| Formula | Symmetry | Functional | Result |
|---|---|---|---|
| ZnZr$_3$S | Cmcm, no. 63 | r²SCAN | second-order elastic constant C$_{44}$ 46.7 GPa; second-order elastic constant C$_{55}$ 62.8 GPa; second-order elastic constant C$_{66}$ 86.0 GPa |
| MoLa$_2$SiO$_8$ | P2$_1$/c, no. 14 | r²SCAN | ΔE$_{hull}$ 0.0 meV atom⁻¹; cohesive energy (E$_{coh}$) 6.59 eV atom⁻¹; calculated density 5.48 g cm⁻³ |
| Mn$_3$MgSe$_4$ | Pmn2$_1$, no. 31 | r2SCAN+rVV10 | mean atomic volume 25.1 Å³ per atom |
| CaNi6Sn6 | Immm | r²SCAN | ΔH$_f$ -0.23 eV atom⁻¹ |
| EuRh2Ge2 | I4/mmm | r²SCAN | B$_0$ 107 GPa |
| Ir$_9$La$_2$B$_6$ | P6/mmm, no. 191 | r²SCAN | ρλ along the worst axis 27.2 ×10⁻¹⁶ Ω m² |
| LaBiSe | I4/mmm | r2SCAN+rVV10 | CIELAB lightness 66; CIELAB red-green coordinate a* 2; yellowness (b*) 3; CIE 1976 a,b chroma 3 |
| HfMn$_2$Na$_3$S$_6$ | C2/m, no. 12 | r²SCAN | highest spin moment in any atom-centred sphere 4.06 Bohr magnetons |